First-principles data

## RbCd5 (P6/mmm)
r²SCAN results
phonon-limited resistivity at 300 K: 31 μΩ cm

## In2 La1 Ni4 Y1 (P$\bar{6}$m2)
PET-OMat-S (machine-learned potential) results
remark: without LO-TO splitting
highest zone-center phonon: 202 cm⁻¹

## Ca1 P2 Ta1 (R$\bar{3}$m)
MS0 results
remark: doubtful: it includes the strain energy of another functional's geometry
formation energy: -0.9 eV per atom

## Ca1 Ga1 Sr1 Zn1 (F$\bar{4}$3m)
SevenNet-0 (machine-learned potential) results
shear modulus (Hill average): 13.70 GPa
Young's modulus (Hill average): 36.00 GPa
elastic constant C11: 49.43 GPa
elastic constant C12: 23.69 GPa
elastic constant C44: 14.28 GPa
Poisson's ratio (Hill average): 0.314

## SrCaO2 (P-4m2)
rigid-ion Morse (force field) results
energy of mixing from CaO and SrO in the F-43m structure: 9.384 meV/atom

## Au1 Br1 Rb2 (P4/mmm)
HSE results
calculated smallest direct gap: 2.993 eV

## Al3 N4 Sc1 (P3m1)
PBEsol on HSE06 bands with spin–orbit coupling results
hole mobility at 300 K (in the basal plane): 45.76 cm²/(V s)
hole mobility at 300 K (along c): 44.44 cm²/(V s)
hole mobility at 300 K (in the strained plane, on average): 45.76 cm²/(V s)
hole mobility at 300 K (normal to the strained plane): 44.44 cm²/(V s)

## Ge8 Pb1 Sn3 (P3m1)
GGA-PBEsol results
lowest optical phonon at the zone centre (negative if imaginary): 23.74 cm⁻¹